formula; symmetry; case; theory; result
trigonal FeCoNi₄; P3m1; Ru_Fe defect, doped with 25% ruthenium; r²SCAN; "DOS near EF (about ±0.4 eV) 1.054 states/eV per atom; spin polarization around the Fermi energy -68.89 %; net spin magnetization integrated over the cell 28.77 μ_B; maximum spin magnetic moment on a single atom 2.893 μ_B"
orthorhombic Ca₄MgTe₃S₂; Imm2; -; r²SCAN; mean interatomic distance between tellurium and its 6 nearest neighbouring atoms 3.086 angstrom
monoclinic ordered Sn₁.₂₅Ge₀.₇₅Te; Cm; -; SCAN+rVV10; DOS near EF (about ±0.4 eV) 0.193 states/eV per atom
tetragonal MgPdGa; I4mm; V_Mg (q = 0) defect, 27-atom cell, μi = μi(pure element); GGA-PBEsol; formation enthalpy 1.4 eV